Computed values

RuH(PF3)4* ⟶ Ru(PF3)4* + H* dissociation on the mixed Ru/Si-terminated (110) facet of RuSi (CsCl type)
functional: RPBE//rev-vdW-DF2
remark: this method puts whole depositions too far uphill
reaction energy at infinite separation of the adsorbed species: -0.10 eV

reaction PtF6* + Si* → PtF5* + SiF* on Si-terminated PtSi(011) (axes b < a < c)
functional: optB88-vdW//rev-vdW-DF2
remark: this method puts whole depositions too far uphill
reaction energy at infinite separation of the adsorbed species: -2.23 eV